Computed values

| Formula | Theory | d$_{min}$(B–Rh), adsorbate B to surface Rh [Å] | d$_{min}$(H–Rh), adsorbate H to surface Rh [Å] | r$_{max}$(B–H), adsorbate-internal bonds [Å] |
|---|---|---|---|---|
| BH3 adsorbed on Rh(100) | rev-vdW-DF2 | 2.09 | 1.73 | 1.42 |